Simulation summary

Compound, Method, Remark, Shortest adatom–Cr bond length at the global-minimum site [Å], "Adatom z coordinate at its ground-state site, with the clean surface's topmost atom at z = 0 [Å]", Bader charge at the preferred adsorption site [e], Magnitude of the adatom's Hirshfeld magnetic moment (spin only) at the lowest-energy site [Bohr magnetons]
lone Ir adatom on an Cr-doped Ir(111) surface (1/4 of top-layer sites substituted), PBEsol, the added element's arrangement is assumed, 2.19, 1.61, -0.25, 0.19